According to DFT (PBEsol), cubic K2CuPCl6 [Fm-3m] has an arithmetic mean of the Voigt and Reuss shear moduli of 16.46 GPa, a VRH Young's modulus of 43.54 GPa, an elastic stiffness coefficient c11 of 61.95 GPa, an elastic stiffness coefficient c12 of 30.49 GPa, an elastic stiffness coefficient c44 of 16.96 GPa and a Poisson's ratio ν_H in the Hill approximation of 0.323.
According to PET-OMAD-S (machine-learned potential), SiO2 [P6222] (-2% uniaxial strain along [11-20]) has an energy relative to the unstrained structure of 2.035 meV/atom and a uniaxial stress (+ tensile, − compressive) of -2.312 GPa.
According to DFT-LDA, trigonal Sn2S3Se [P3m1] (remark: doubtful: it includes the strain energy of another functional's geometry) has a heat of formation of -0.51 eV/atom.
At the DFT (PBEsol) level, orthorhombic Mg5Cd3Se8 [P222] (on the lattice of Mg5Cd3S8) shows an average nearest-neighbor distance of 2.458 Å and an average Se-site bond length (4 nearest neighbors) of 2.475 Å.
According to HSE06@PBE, monoclinic Si8CGe7 [C2] (-0.75% biaxial strain in the (001) plane) has a calculated lowest direct bandgap of 0.913 eV.
At the DFT (PBEsol) level, tetragonal Ba2SnZrO6 [P4/mmm] shows a density ρ of 6.726 g/cm³, an average nearest-neighbor distance of 2.238 Å, a cell length a of 4.166 Å, a lattice parameter c of 8.261 Å and an average Sn-site bond length (6 nearest neighbors) of 2.071 Å.
At the r2SCAN meta-GGA level, trigonal YScLa2O6 [P-3m1] shows a density ρ of 5.201 g/cm³, an average nearest-neighbor distance of 2.292 Å, a cell length a of 3.787 Å, a lattice parameter c of 13.05 Å and an average La-site bond length (5 nearest neighbors) of 2.287 Å.
At the DFT (PBEsol) level, trigonal InScN2 [P3m1] (on the lattice of InAlN2) shows a B_0 of 247 GPa.
At the LDA (VWN) level, rhombohedral zinc silicon nitride [R3m] shows a CBM effective mass of 0.22 m_0.
According to DFT (PBE), orthorhombic Mn2NiZnAl4 [Pmmm] has a cell length a of 2.808 Å, a cell length b of 5.613 Å, a lattice parameter c of 6.777 Å, a density ρ of 5.315 g/cm³, an average nearest-neighbor distance of 2.588 Å and a shortest bond length from Mn to its first coordination sphere of 2.565 Å.
At the DFT (PBEsol) level, cubic YHfFe4 [F-43m] shows a net magnetization of 1.00 μB/atom.
According to r2SCAN meta-GGA, cubic Y3InN4 [Pm-3m] has a heat of formation of -1.44 eV/atom.
According to r²SCAN+D3(BJ)-ATM+SOC, rhombohedral Li2ZrTeO6 [R3] (+1.6% biaxial strain in the (0001) plane) has a CBM effective mass of 0.75 m_0.
According to PET-OMat-S (machine-learned potential), orthorhombic Rh2Co4Ni [Imm2] (-2.4% biaxial strain in the (100) plane) has an energy relative to the unstrained structure of 16.91 meV/atom and a mean in-plane stress (negative in compression) of -9.777 GPa.
According to DFT (PBEsol), cubic titanium(II) hydride (remark: without LO-TO splitting) has a highest Γ-point phonon frequency of 1312 cm^-1.
At the PBE+D4 level, Cu2InGaO4 [P-3m1] (+2.4% biaxial strain in the (0001) plane, other dimensions held) shows a calculated band gap of 0.27 eV.